Calculated properties

Compound, Case, Method, Remark, Result
V_O + 2 H near the a-HfO2/a-InGaZn4O7 interface, "1.0 Å deep in a-HfO2, measured from interface 1", HSE06 hybrid DFT, one site in one model; one charge is only metastable; the passivant doesn't stay bonded at the defect; the defect moves or rebonds away from this site; a nearby site is lower; a lower state of another sort isn't counted; its depth differs with its charge; this method missed its lab check, transition level above valence band of amorphous InGaZn4O7 (+4/+2) 3.53 eV
4H-SiC, "vacancy–F complex (V_Si–F_i), 4H polytype, charge -1, spin 1, on the hexagonal site of Si, about Cs symmetry, nucleus: Si with 4 C at 1.81 to 1.90 Å, 1.81 Å from the atom with the most spin, mean of 2 alike", PBEsol on HSE06 geometries, the isotropic part lacks core polarization, isotropic ²⁹Si hyperfine coupling a 9.82 MHz; axial ²⁹Si hyperfine coupling b (A∥ = a + 2b) 0.11 MHz
vapor-phase conversion of Ga(C2H5)3 and BH3 into GaH(C2H5)2 and BH2CH2CH3 by exchange of ligands, -, CCSD(T)//ωB97X-D3(BJ), not checked against measurements, reaction enthalpy at 298 K -20.6 kJ/mol
cluster of 6 Rh atoms on W(110), unreacted with the surface, GGA-PBEsol, the same calculation in r2SCAN+rVV10 missed its lab check, energy of the heaped or upright form less the flat-lying form 3.15 eV